With r²SCAN + Landauer transport, we obtain for the bcc-Mo Σ11[1-10](332) STGB with H impurities (interstitial, 1.07 solute atoms per nm²) (remark: this method missed its lab check on pure metals' clean boundaries; may not be converged) a specific resistance added to the clean boundary's of -0.002 fΩ m², a specific resistance of 0.913 fΩ m², a mean electron reflection probability of 52.3 % and a Landauer conductance per area of 0.5735 ×10¹⁵ S/m².

Calculations on Cl substituting for Al at the Σ9 (221)[1-10] symmetric tilt grain boundary in CsCl-type NiAl (1.35 solute atoms per nm²) with r²SCAN + Landauer transport (remark: this method missed its lab check on pure metals' clean boundaries; a lower structure may exist; may not be converged) yield a specific resistance added to the clean boundary's of 0.030 fΩ m², a specific resistance of 1.14 fΩ m², a mean electron reflection probability of 54.8 % and a Landauer conductance per area of 0.4791 ×10¹⁵ S/m².

With r²SCAN + Landauer transport, we obtain for interstitially dissolved oxygen at the asymmetric 77° boundary between (9 -5 -4 -3) and (-3 8 -5 -7) facing planes in hcp ruthenium (site ranked 98 of 116 from the most stable by a learned potential, 1.09 solute atoms per nm²) (remark: this method missed its lab check on pure metals' clean boundaries; may depend on the cell's size) a specific resistance added to the clean boundary's of 0.116 fΩ m², a specific resistance of 0.820 fΩ m², a mean electron reflection probability (incident from the (9 -5 -4 -3) grain) of 54.9 %, a mean electron reflection probability (incident from the (-3 8 -5 -7) grain) of 58.3 % and a Landauer conductance per area of 0.6907 ×10¹⁵ S/m².

Calculations on the fcc Cu Σ11 (332)[1-10] symmetric tilt GB with Co at the boundary (substituting for Cu, 3.34 solute atoms per nm²) with PBEsol + Landauer transport (remark: the same calculation in r2SCAN missed its lab check on pure metals' clean boundaries; the solute hardly binds there; the solute's site lies off the boundary plane; what a magnetic solute adds depends strongly on the functional; may not be converged) yield a specific resistance added to the clean boundary's of 0.148 fΩ m², a specific resistance of 0.330 fΩ m², a mean electron reflection probability of 27.1 % and a Landauer conductance per area of 0.8192 ×10¹⁵ S/m².

With LAK + Landauer transport, we obtain for Si at the Σ3 (111)[1-10] symmetric tilt grain boundary (coherent twin) in fcc Rh (substituting for Rh, 3.2 solute atoms per nm²) (remark: the same calculation in r2SCAN missed its lab check on pure metals' clean boundaries; may not be converged) a specific resistance added to the clean boundary's of 0.237 fΩ m², a specific resistance of 0.304 fΩ m², a mean electron reflection probability of 40.5 % and a Landauer conductance per area of 1.330 ×10¹⁵ S/m².

With LAK + Landauer transport, we obtain for the P-decorated Σ9 (221)[1-10] symmetric tilt grain boundary in fcc Ir (interstitial, 2.25 solute atoms per nm²) (remark: the same calculation in r2SCAN missed its lab check on pure metals' clean boundaries; may not be converged) a specific resistance added to the clean boundary's of 0.065 fΩ m², a specific resistance of 0.739 fΩ m², a mean electron reflection probability of 58.8 % and a Landauer conductance per area of 0.7950 ×10¹⁵ S/m².

With PBEsol + Landauer transport, we obtain for L12 Al3Sc Σ5 (210)[001] STGB containing Si substituted for Al (2.68 solute atoms per nm²) (remark: the same calculation in r2SCAN missed its lab check on pure metals' clean boundaries; may not be converged) a specific resistance added to the clean boundary's of 0.21 fΩ m², a specific resistance of 1.69 fΩ m², a mean electron reflection probability of 49.5 % and a Landauer conductance per area of 0.2924 ×10¹⁵ S/m².